DFT results

Compound  Symmetry  System  Theory  QE at 980 nm [%]  Bandwidth-efficiency product (BEP) [GHz]
AgS3SrY  Cmcm, No. 63  wavelength: 980, thickness: 1000, diameter: 20, bias: 1, gap: HSE06, bands: hse06  a photodiode's simulation (drift-diffusion, with HSE06's gap and carriers and r²SCAN+rVV10's spectrum)  0.00  0.00